DFT results

Within rev-vdW-DF2//r2SCAN+rVV10, an inhibitor layer of butanethiol (bound by BuSH → C4H9S* + H*) on bare CoSi2(111), ending in a Si-Co-Si trilayer (1.10 nm² cell) (remark: r2SCAN+rVV10 missed its lab check on layers' densities and losses) is found to have a saturation coverage (until sites run out or further molecules gain over 1.1 eV less than the first) of 4.6 molecules per nm².
the Σ11 (441)/(-2-25)[1-10] asymmetric tilt grain boundary in fcc Au was studied in r2SCAN + Landauer transport (remark: this method missed its lab check; a lower structure may exist; may depend on the cell's size), where its specific resistance equals 0.195 fΩ m², its mean electron reflection probability (incident from the (441) grain) equals 15.7 %, its mean electron reflection probability (incident from the (-2-25) grain) equals 13.7 % and its Landauer conductance per area equals 0.7538 ×10¹⁵ S/m².
An O atom (bonded to 3 Ga; 3.70 Å from the defect) at interstitial H (charge -1; as a hydroxyl; nearest metals Ga at 2.5 Å, Zn at 2.5 Å, Ga at 2.6 Å, In at 3.0 Å and Zn at 3.4 Å) in amorphous phase of In-Ga-Zn-O with 1:3:2 cation stoichiometry was studied in r²SCAN (remark: such values missed their lab check; a learned potential made the glass; metals trap two of the electrons, and in HSE06 such forms are almost never as stable as charge +1), where its quadrupole coupling C_Q of ¹⁷O equals 6.17 MHz and its field-gradient asymmetry η equals 0.19.
An O atom (bonded to 2 In and 2 Zn; 2.11 Å from the defect) at an O vacancy holding two H (charge +2; as one H on metal and a hydroxyl; the missing O was bonded to 3 In and 1 Zn; nearest metals Zn at 2.1 Å, In at 2.1 Å, In at 2.2 Å, In at 2.7 Å and Zn at 2.8 Å) in indium zinc oxide (amorphous, 1 In per 3 Zn) was studied in HSE06 on r2SCAN geometries (remark: such values missed their lab check; a learned potential made the glass), where its quadrupole coupling C_Q of ¹⁷O equals 2.60 MHz.
Within BEEF-vdW on rescaled rev-vdW-DF2 geometries, interstitial hydrogen just below the scandium-terminated (010) surface of ScSi (axes c < a < b, 1.7 H atoms/nm², most stable site 2.15 to 4.3 Å deep) (remark: the same calculation in rev-vdW-DF2 missed its lab check on pure metals) is found to have an absorption energy (H taken from gaseous ½ H2, negative if exothermic) of -0.03 eV and an energy relative to H on the surface of 0.22 eV.
the gas-phase reaction e + CoCl2(OH) → CoCl(OH) + Cl⁺ + 2e was studied in ωB97M-V//ωB97X-D3(BJ) (remark: not checked against measurements), where its thermochemical threshold energy at 0 K equals 14.83 eV.
Within transition-state theory on ωB97M-V//PBE0-D3(BJ), the gas-phase reaction GeH3(vinyl) → GeH4 + C2H2 (remark: not checked against measurements) is found to have a log10 of the high-pressure rate constant in s⁻¹ (200 °C) of -28.3, a log10 of the high-pressure rate constant in s⁻¹ (300 °C) of -20.9 and a log10 of the high-pressure rate constant in s⁻¹ (400 °C) of -15.7.
Within LAK ΔSCF on r2SCAN geometries, an Al atom (bonded to 6 O at 1.82 to 2.19 Å; 3.3 Å into the amorphous Al2O3 from the electrode's outer plane) in a stack of amorphous Al2O3 between W(110) electrodes (remark: atoms' shifts narrowly missed their lab check; one small model of the interface; the stack has a lower, rebuilt form; the oxide's binding energies are probably too high) is found to have a core-level Al 2p binding energy (from the Fermi level, calibrated to one measured line) of 75.47 eV.